First-principles data

an O vacancy in amorphous In2O3, 180-atom sample no. 2 | HSE06 (relaxed in HSE06) (remark: a learned potential made the glass; not checked against measurements; corrected for the glass's own relaxation) | activation energy for long-range migration out of the deepest trap site, charge +2 1.31 eV